First-principles data

Formula & Symmetry & Case & Functional & Remark & Result \\
\hline
trigonal In$_3$Au$_3$Ni$_3$Sn & P3m1 & - & revTPSS & doubtful: it includes the strain energy of another functional's geometry & E$_f$ 0.00 eV atom⁻¹ \\
orthorhombic AlVZnO$_4$ & Imma & spin-polarized, FM & DFT (PBEsol) & - & E$_f$ -2.40 eV atom⁻¹ \\
tetragonal Ti$_4$TaHf$_3$ & P4/mmm & - & DFT (PBEsol) & - & mean atomic volume 18.6 A^3/atom \\
Zr4NiGa & P4/mcc & - & DFT (PBEsol) & - & electronic DOS in a window of about ±0.4 eV centered on the Fermi energy 1.222 states/eV per atom \\
rhombohedral In$_2$ZnLi & R$\bar{3}$m & - & HSE06 hybrid DFT & doubtful: the k-mesh, or the interpolation on it, may be too coarse & electronic DOS in a window of about ±0.2 eV centered on the Fermi energy 0.277 states/eV per atom; Fermi velocity averaged over the Fermi surface 9.894 10⁵ m/s \\
lithium niobite (NbLiO$_2$) & - & - & HSE06 hybrid DFT & - & CBM effective mass 1.64 m_0 \\
Mo2WN & P63/mmc & - & SevenNet-0 (machine-learned potential) & - & elastic constant C$_{44}$ 46.15 GPa; ν$_H$ 0.413; aggregate compressional wave velocity V$_P$ 5.248 km s⁻¹; S-wave velocity of the polycrystalline material 2.016 km s⁻¹; Debye temperature from elastic constants 287.6 K \\
C16H12O2Se9 & P-1 & - & DD-PBE0 & - & calculated band-gap energy 2.50 eV \\
InB3N3Sb & Cm & - & OFR2 & - & electronic DOS in a window of about ±0.2 eV centered on the Fermi energy 0.184 states/eV per atom \\
ZrSi4C5 & P3m1 & - & HSE06 hybrid DFT & - & calculated lowest direct band-gap energy E$_{dir}$ 1.718 eV \\
tetragonal Mn$_5$Te$_4$ & I4/m & - & MACE-MPA-0 (machine-learned potential) & - & polycrystalline shear modulus in the Voigt-Reuss-Hill approximation 22.11 GPa; isotropic Young's modulus in the Voigt–Reuss–Hill (VRH) scheme 53.48 GPa; elastic constant C$_{11}$ 45.94 GPa; elastic constant C$_{12}$ 30.21 GPa; elastic constant C$_{13}$ 12.28 GPa; elastic constant C$_{33}$ 75.31 GPa \\
tetragonal CaB$_2$Se$_4$ & I4/m & lattice fixed to that of CaB$_2$S$_4$ & DFT (PBEsol) & - & CBM effective mass 0.70 m_0 \\